Calculated properties

interstitial H near the interface of SiO2 on Si0.75Ge0.25(001) strained to Si, 0.9 Å into the amorphous SiO2 from interface 2, bonded to 1 O at charge +1, bonded to 1 Si at charge -1 by hybrid DFT (HSE06) (remark: one site in one model; its rebonding leaves an atom further out short of a bond; this method missed its lab check) -> trap energy ET − EV for the +1/0 transition, with respect to the Si0.75Ge0.25 valence band 0.60 eV, trap depth below the Si0.75Ge0.25 conduction band edge, +1/0 transition 0.31 eV, E(+1/0) − EV, with EV of amorphous SiO2 4.93 eV, EC − Et (+1/0, a-SiO2) 2.54 eV
B on Si's site with added H near the interface of pseudomorphic Si0.75Ge0.25 on Si(001), 0.7 Å into the Si0.75Ge0.25 from interface 1 by TASK (remark: one site in one model; a metastable level in HSE06; the passivant doesn't stay bonded at the defect; the same calculation in HSE06 missed its lab check) -> trap energy ET − EV for the -1/-2 transition, with respect to the Si0.75Ge0.25 valence band 0.36 eV
Pt_Si with additional H near the interface of HfO2/SiO2 on strained Si0.75Ge0.25(001) (strained to Si), 3.1 Å into the Si0.75Ge0.25 from interface 1, the upper (001) face of Si0.75Ge0.25 against SiO2 by HISS (remark: one site in one model; one charge is only metastable; not checked against measurements) -> trap energy ET − EV for the -1/-2 transition, with respect to the Si0.75Ge0.25 valence band 1.39 eV